Calculated properties

At the PBEsol level, Mg2PtAg [P4/mmm] (+5.4% shear strain between [100] and [001]) shows a mean distance to the nearest neighbour of 2.711 Å, a shortest distance from Mg to its first shell of neighbours of 2.677 Å and a longest distance from Mg to its first shell of neighbours of 3.272 Å.
At the LDA level, orthorhombic Zn2PdRu [Pmm2] (+1% biaxial strain in the (010) plane, other dimensions held) shows a mean distance to the nearest neighbour of 2.602 Å, a shortest distance from Pd to its first shell of neighbours of 2.618 Å and a longest distance from Pd to its first shell of neighbours of 2.803 Å.
At the PBEsol level, monoclinic Pt2CoFe9 [P2/m] (+3.6% shear strain between [001] and [010]) shows a mean distance to the nearest neighbour of 2.443 Å, a shortest distance from Fe to its first shell of neighbours of 2.382 Å and a longest distance from Fe to its first shell of neighbours of 3.179 Å.
According to PBE, MnFePd2 [P4/mmm] (on the lattice of MnFeNi2) has a mean distance to the nearest neighbour of 2.527 Å and a mean distance from the Pd site to its 12 nearest neighbours of 2.527 Å.